Simulation summary

formula  space group  method  bulk modulus [GPa]
tetragonal Ta₃Ni₂  #139  DFT-PBEsol  222
orthorhombic Sc₂MnNi₃  #65  PET-OMat-S (machine-learned potential)  115
orthorhombic MgZr₃Ir₂NiIn₂  #38  DFT-r2SCAN  143
monoclinic KLiCdSe₂  #12  SevenNet-0 (machine-learned potential)  23